First-principles data

Mo$_6$Cu$_7$ (space group R-3m, #166), (0001)-plane biaxial strain: +1% / DFT-PBEsol / DOS within ~0.4 eV of E$_F$ 0.825 states/eV per atom / E$_{strain}$ 3.020 meV per atom / mean in-plane stress (negative in compression) 3.980 GPa
Pd$_4$Au$_3$Ag$_2$Sn$_3$ (space group P-3m1, #164), (11-20)-plane biaxial strain: -2.4% / rev-vdW-DF2 / DOS within ~0.4 eV of E$_F$ 0.396 states/eV per atom